Computed values

With GGA-PBEsol, we obtain for Ca2TaNbO7 (calcium tantalum niobium oxide) (Cm) a hole effective mass (harmonic mean over directions) of 1.723 m0, an isotropic shear modulus μ (Hill approximation) of 30.55 GPa, a VRH Young's modulus of 82.63 GPa, a maximum zone-centre phonon frequency ω_max of the modelled cell of 878.9 1/cm, a ΔH_mix relative to Ca2Nb2O7 (C2/m) and Ca2Ta2O7 (C2/m) of -0.023 meV per atom and a ν_VRH of 0.352.

With HLE16, we obtain for Pb4CaTe5 (I4/mmm) a hole effective mass (harmonic mean over directions) of 0.254 m0.

With mTASK, we obtain for BaPbSSe (R3m) (remark: doubtful) a hole effective mass (harmonic mean over directions) of 0.420 m0.

Calculations on Ba3S2Te (P-3m1) with WC yield a hole effective mass (harmonic mean over directions) of 0.577 m0.

Calculations on KAuO2 (C2/m) with r2SCAN+rVV10 yield a hole effective mass (harmonic mean over directions) of 1.625 m0 and a median of the optical transition energies of 6.380 eV.

Calculations on Cs4AuBr3 (cesium gold bromide) (Cmmm) with GGA-PBEsol (remark: doubtful) yield a hole effective mass (harmonic mean over directions) of 1.710 m0.

With v2-sregTM, we obtain for ordered Cs1.5Rb0.5S (P-4m2) a hole effective mass (harmonic mean over directions) of 2.292 m0.

Calculations on Ba2SrGa2O6 (C2/m) with GGA-PBEsol (remark: doubtful) yield a hole effective mass (harmonic mean over directions) of 1.402 m0.

With GGA-PBEsol, we obtain for In3GaAl3P7 (indium gallium aluminum phosphide) (R3m) a hole effective mass (harmonic mean over directions) of 0.289 m0, an isotropic shear modulus μ (Hill approximation) of 39.42 GPa, a VRH Young's modulus of 101.0 GPa, a stiffness matrix element C11 of 135.6 GPa and a stiffness matrix element C12 of 49.69 GPa.

Calculations on Cd5BeS4Se2 (Pmm2) with r²SCAN yield a hole effective mass (harmonic mean over directions) of 0.369 m0.

With HSE, we obtain for ordered In0.25Al0.75As0.25Sb0.75 (P3m1) (remark: doubtful: the gap is so narrow that the bands may be inverted) a hole effective mass (harmonic mean over directions) of 0.181 m0.

Calculations on TlIn3H4Se4 (P1) with r2SCAN+D3(BJ) yield a hole effective mass (harmonic mean over directions) of 2.164 m0.